DFT results

| formula | symmetry | case | functional | E_vac − E_F [eV] |
|---|---|---|---|---|
| orthorhombic Cu2NiSc3(010) slab | No. 65 | 6.7 Å slab | PBEsol | 3.53 |
| tetragonal Sc4AsTe3(100) slab | No. 139 | 11.4 Å slab | HSEsol | 3.30 |